Formula, System, Functional, Remark, Al 2p3/2 XPS peak position on a binding-energy scale zeroed at the adsorbate-free surface's vacuum level and calibrated with one measured line [eV]
amorphous Al₂O₃ with a surface fluorine density of 7.2 nm⁻², "surface Al atom (bonded to F and 3 O, and to C of the adsorbate; 1.5 Å below the adsorbate-free surface's top heavy atom) beside intact adsorbed GaMe3, at a coverage of 0.90/nm²", PBEsol ΔSCF on r2SCAN+rVV10 geometries, "its lab check passed, but had no case like this; one small patch, and a learned potential made the glass; the surface is metastable, as it has a lower form; its calibration, in a metal, may not carry over; at best metastable, as a reacted form is lower; a bond of the surface opens", 81.59